First-principles data

compound	system	theory	remark	thermodynamically stable charge state for all Fermi levels in the gap of amorphous In₂O₃ [e]
an O vacancy with added 2 H near the interface of amorphous HfO2 on amorphous In2O3	6.5 Å into the amorphous In2O3 from interface 1	DFT-r2SCAN	one site in one model; shallow levels aren't counted; the passivant doesn't stay bonded at the defect; a nearby site is lower; a lower state of another sort isn't counted; includes a wider rearrangement of the stack	4